First-principles data

Calculations on antiperovskite Sc3InN (+1% biaxial strain parallel to (001), zero out-of-plane strain) with PBE yield a density of states within about 0.2 eV of the Fermi level of 0.509 states/eV per atom, an energy relative to the unstrained cell of 2.846 meV/atom and a mean in-plane stress, positive in tension of 2.482 GPa.
With PET-OMat-S (machine-learned potential), we obtain for orthorhombic ordered In0.75Ga0.25Te0.875S0.125 (Amm2) (-1% [100] uniaxial strain) an energy relative to the unstrained cell of 0.454 meV/atom and a uniaxial stress, positive in tension of -0.457 GPa.
With r2SCAN, we obtain for monoclinic Hf2WTiO8 (Pm) ((001) in-plane biaxial strain of -1.6%) a density of states within about 0.4 eV of the Fermi level of 0.263 states/eV per atom, a spin polarisation near the Fermi level of 61.89 % and a largest spin moment on one atom of 0.900 μB.
With PBEsol, we obtain for tetragonal BaSe3 (P-42_1m) ((001) in-plane biaxial strain of +0.75%) an energy relative to the unstrained cell of 0.664 meV/atom and a mean in-plane stress, positive in tension of 0.559 GPa.
With PBE0@PBE, we obtain for tetragonal AlTaO4 (I-4m2) ((001) in-plane biaxial strain of -3%) a calculated smallest direct gap of 4.918 eV.
Calculations on orthorhombic ordered W0.25Mo0.75S2 (Imm2) with PBE+D3(BJ) yield a volume of 17 Å³ per atom.
With PBEsol, we obtain for rhombohedral Co3IrSi4 (R3) a volume of 11 Å³ per atom.
Calculations on cubic RbPbI3 with PBEsol yield a volume of 48 Å³ per atom.
Calculations on triclinic YScNb2O8 (P1) (-0.5% [010] uniaxial strain) with PBE yield a volume of 12 Å³ per atom.
With PET-OMat-S (machine-learned potential), we obtain for cubic perovskite KGeI3 a shear modulus (Hill average) of 10.57 GPa, a Young's modulus (Hill average) of 27.21 GPa, an elastic constant C11 of 41.91 GPa, an elastic constant C12 of 11.01 GPa, an elastic constant C44 of 8.16 GPa and a Poisson's ratio (Hill average) of 0.287.
With PET-OMat-S (machine-learned potential), we obtain for tetragonal MgGeSi2N4 (I-4) (remark: without LO-TO splitting) a highest zone-center phonon frequency of 870 cm⁻¹.
With PBE+U, we obtain for orthorhombic Gd2IrCo2Ge5 (Ima2) a largest spin moment on one atom of 6.900 μB.
Calculations on orthorhombic LiSbO2 (Pmma) ((001) in-plane biaxial strain of +2%) with LDA (remark: doubtful: it relaxed to a cell whose proportions differ from the given one's by over 8%) yield a volume of 13 Å³ per atom.
Calculations on tetragonal ZnPbF6 (P4/mmm) with LDA (remark: doubtful) yield a density of states within about 0.2 eV of the Fermi level of 0.325 states/eV per atom.
Calculations on monoclinic CdMnSe2 (Pm) with PET-OMat-S (machine-learned potential) yield an elastic Debye temperature of 179.6 K.
With HSE06@PBE, we obtain for cubic Cs4SeS4 (P-43m) ((111) in-plane biaxial strain of +4.5%) a calculated band gap of 2.0 eV.
Calculations on thenardite (Na2SO4) ((001) in-plane biaxial strain of +4.5%) with PBEsol yield a mean electron effective mass of 0.53 electron masses.
With r2SCAN, we obtain for cubic LaCo7O12 (Im-3) a largest spin moment on one atom of 1.890 μB.
Calculations on monoclinic ordered In0.125Ga0.375Al0.5N (Pm) with LDA (remark: doubtful: it includes the strain energy of another functional's geometry) yield a formation energy of -1.1 eV per atom.
With PET-OMat-S (machine-learned potential), we obtain for a sheet of TaWTe4 (strained +1.5% along both in-plane axes) an energy relative to the unstrained cell of 3.792 meV/atom and a mean in-plane stress, positive in tension of 1.041 N/m.
Calculations on hexagonal AlBNP (P-6m2) ((0001) in-plane biaxial strain of -1%) with PBE+D3(BJ) yield a lattice constant a of 3.126 Å, a lattice constant c of 6.505 Å, a density of 2.497 g/cm³, a mean distance to the nearest neighbour of 1.805 Å, a shortest distance from N to its first shell of neighbours of 1.805 Å and a longest distance from N to its first shell of neighbours of 1.805 Å.
With PBEsol, we obtain for M'-YTaO4 (P2/c) (-1.5% biaxial strain in the (001) plane) a longest distance from Ta to its first shell of neighbours of 2.213 Å and a strain normal to the (001) plane of 1.038 %.
Calculations on rhombohedral ordered Sn0.25Si0.75 (R3m) with PBEsol0 yield a calculated smallest direct gap of 1.567 eV.
Calculations on hexagonal Eu2RhSi3 (P6/mmm) with PBE+U yield a formation energy of -0.6 eV per atom.